[DFT-LDA] Ta2CN(11-20) slab (P3m1), 9.7 Å thin film: density of states within about 0.2 eV of the Fermi energy = 0.446 states/eV per atom
[r2SCAN+SOC] HfPt2NiSi4 (Pm), Au dopant on a Pt site (9-fold site), 1/8 substitution: density of states within about 0.4 eV of the Fermi energy = 0.340 states/eV per atom
[MACE-MPA-0 (machine-learned potential)] Y2Co2Ga (Cmmm) (remark: without LO-TO splitting): ω_max(Γ) = 220 cm-1
[HSE06 hybrid DFT] MgZn2Se3 (I-4m2): E_f = -1.04 eV per atom
[r2SCAN+SOC] Ta2W4Mo (Cm), neutral Mo-on-Ta antisite (next to 1 Mo, 2 Ta and 5 W), 28-atom cell: density of states within about 0.4 eV of the Fermi energy = 0.395 states/eV per atom
[PET-OMAD-S (machine-learned potential)] W3RhB3 (Cmcm), neutral B vacancy (next to 2 B), pure-element reservoirs, 42-atom supercell: formation energy = 1.64 eV
[r2SCAN+D3(BJ)] SrCdSbBr (R-3m), neutral Cd interstitial, pure-element reservoirs, 32-atom supercell: formation energy = 1.66 eV
[DFT (PBEsol)] MgAg2Cu, (110) film, about 11 Å thick, with Cd for the outermost Ag: ⟨dNN⟩ = 2.691 Å, vertical distance between the top and bottom atoms = 9.411 Å, shortest interatomic distance between a substituted site and the remainder of the film = 2.694 Å
[HSE06 hybrid DFT] CaC2N2S2 (P-1): lattice constant a = 5.900 Å, b lattice parameter = 5.900 Å, lattice constant c = 7.829 Å
[PET-OMAD-S (machine-learned potential)] BaRuRhP2 (I-4m2), neutral B interstitial, pure-element reservoirs, 25-atom supercell: formation energy = 1.22 eV
[PET-OMat-S (machine-learned potential)] WMo3Ru12 (P-6m2), neutral Ru vacancy (next to 3 Mo, 8 Ru and 1 W), 48-atom cell, from the pure elements: formation energy = 2.46 eV
[BEEF-vdW] Ir3Rh (P4/mmm), Ni dopant on an Ir site (next to 12 Ir), 1/24 substitution: density of states within about 0.4 eV of the Fermi energy = 1.113 states/eV per atom
[MACE-MPA-0+D3(BJ) (machine-learned potential)] CsTlCu2Cl4 (I222): V/N = 30.5 A^3/atom
[PBEsol0] CaPbHf2O6 (Imm2), Sr dopant on a Ca site, 1/4 substitution: computed widest band gap in the vicinity of the Fermi level = 5.185 eV, computed energy gap between occupied and unoccupied states = 5.185 eV
[DFT (PBEsol)] HfTiN(11-20) slab (P3m1), 12.4 Å thin film: density of states within about 0.2 eV of the Fermi energy = 0.795 states/eV per atom
[PET-OMat-S (machine-learned potential)] Fe2Pd5(001) slab (C2/c), 10.5 Å thin film: surface formation energy = 1.72 J m-2
[PET-MAD-S 1.6+D3(BJ) (machine-learned potential)] Rb2TeBr4I2(101) slab (I4/m), 19.1 Å thin film: surface formation energy = 0.13 J m-2
[HSE06 hybrid DFT] ordered GaP0.5Sb0.5 (I-42d): E_f = -0.35 eV per atom
[r2SCAN meta-GGA] CsRbTlSb (Imm2), (100) surface, 9.2 Å film: EA = 1.53 eV
[DFT (PBEsol)] CoPtNi2Si5 (P3m1): V/N = 13.3 A^3/atom
[HSE06+D3(BJ)] Zr3TiSeTe7 (P3m1), neutral Se-on-Te antisite (site 7 of 7), 36-atom supercell: density of states within about 0.4 eV of the Fermi energy = 0.266 states/eV per atom
[sX-LDA] Ti2WAl (Fm-3m), neutral Al-on-W antisite, 32-atom supercell: density of states within about 0.4 eV of the Fermi energy = 0.459 states/eV per atom
[DFT-LDA] half-Heusler TiNiGe (F-43m): polycrystalline longitudinal sound velocity = 6.542 km/s, speed of sound (shear waves, polycrystal) = 3.675 km/s, Debye temperature from elastic constants = 502.1 K
[r2SCAN meta-GGA] Pb3ZrTiSnO9 (Cm): E_f = -2.32 eV per atom